Computed values

When Bᵢ migration in magnesium monoxide (path: the lowest for long-range travel, charge -1) is calculated with r²SCAN (remark: the supercell may bias an open shell's anisotropy; not checked against measurements), the migration barrier at a hydrostatic volume change of -1.5% is 3.097 eV, the migration barrier at a hydrostatic volume change of +1.5% is 3.023 eV, the migration barrier at -2% biaxial strain in the (001) plane in the most favourable orientation is 2.849 eV, the migration barrier at +2% biaxial strain in the (001) plane in the most favourable orientation is 2.673 eV, the migration barrier at -1% strain under uniaxial stress along [110] in the most favourable orientation is 3.026 eV and the migration barrier at +1% strain under uniaxial stress along [110] in the most favourable orientation is 2.896 eV.